trigonal NaKSO4 [No. 164] was studied in r²SCAN, where its calculated direct gap Eg^dir equals 6.20 eV.